| crystal | symmetry | functional | ε′(633 nm) | imaginary part of the dielectric constant at a wavelength of 633 nm |
|---|---|---|---|---|
| cubic TiCoRhGe | F-43m | r²SCAN | 28 | 16 |
| tetragonal Sc2Ru | I4/mmm | r²SCAN | 0.94 | 14 |
| tetragonal Au8Si | I4/mmm | r²SCAN | -14 | 8.7 |
| hexagonal CaLaRh4In2 | P-6m2 | r²SCAN | -3.9 | 20 |